DFT results

DFT (LDA) run on Bi2SeSCl2 (space group Pmc21) (remark: doubtful: it includes the strain energy of another functional's geometry) finished: ΔH_mix relative to BiSCl (Pnma) and BiSeCl (Pnma) = 4.726 meV atom⁻¹